First-principles data

[HSE06] B2 MnNi (space group Pm-3m, No. 221), +1% biaxial strain in the (001) plane, other dimensions held: theoretical band gap = 0.00 eV; vs experiment: unstrained MnNi (L1_0, P4/mmm): band gap = 0 eV (a metal, no gap)
[HSE03] monoclinic Fe2YLaCSi2 (space group Cm, No. 8), +2.4% uniaxial strain along [010], other dimensions held: density of states within about 0.2 eV of the Fermi level = 0.318 states/eV per atom, energy relative to the unstrained cell = 7.810 meV/atom, uniaxial stress, positive in tension = 6.255 GPa
[HSE06] lithium niobate-type TiMgO3, +1% biaxial strain in the (0001) plane: theoretical smallest direct gap = 5.352 eV, hole mass (harmonic mean over directions) = 2.062 m_e, energy relative to the unstrained cell = 2.531 meV/atom, mean in-plane stress, positive in tension = 3.958 GPa; vs experiment: unstrained TiMgO3 (geikielite, R-3): band gap = 3.7 eV
[HSE06] ZrPd5In (space group P4/mmm): bulk modulus = 142 GPa